First-principles data

monoclinic hafnium(IV) oxide, Sr_Hf–N_O, charge +2, at a 3-fold site of O, C1 symmetry, local vibrational mode: the 2nd highest of 2 / r2SCAN / fractional contribution of the defect's nitrogen atom to the kinetic energy of the mode: 0.58 / normalized kinetic energy distribution (KED) weight in the mode for a neighboring O atom 1.40 Å away from the defect's N: 0.19 / normalized kinetic energy distribution (KED) weight in the mode for a neighboring O atom 1.34 Å away from the defect's N: 0.15
elemental silicon-I, O_i–S_Si, charge +1, C1 symmetry, local vibrational mode: the 2nd highest of 2, mainly a stretch of Si-O / r2SCAN / fraction of the mode's kinetic energy on a Si atom 1.64 Å from the defect's O atom: 0.44 / fraction of the mode's kinetic energy on a Si atom 1.60 Å from the defect's O atom: 0.42 / fractional contribution of the defect's oxygen atom to the kinetic energy of the mode: 0.11